DFT results

## isolated slab with 6 metal-atom layers built from bulk P21/c Hf0.5Zr0.5O2 in the (001) orientation, 2×1 cell with Hf and Zr in alternating planes, unpassivated surfaces, 1 Sr replacing Hf and 1 O vacancy per 53-Å² cell, dopants in the outer cation layer at the side with the lower vacuum level before doping
r2SCAN on r2SCAN+rVV10 geometries results
remark: the same calculation in r2SCAN+rVV10 missed its lab check; includes a lasting rearrangement of the host
segregation energy from the film center, negative if favorable: -2.413 eV per Sr